Calculated properties

Within rev-vdW-DF2, Ru in place of one Mo atom 3.0 Å below the Mo(100) surface is found to have a Ru height above the topmost atoms of the clean surface of -3.01 Å, an off-center displacement of Ru of 0.02 Å, a Ru–Mo NN distance of 2.73 Å, a Bader charge on Ru of -0.71 e and a greatest distance moved by a host atom of 0.05 Å.